Simulation summary

Compound  System  Theory  Nearest-neighbour distance d_NN of Ag (neighbour: Al), charge +1 [Å]  Nearest-neighbour distance d_NN of Ag (neighbour: Al), charge 0 [Å]
zinc blende aluminium arsenide  Ag_i defect  DFT (r2SCAN)  2.58  2.55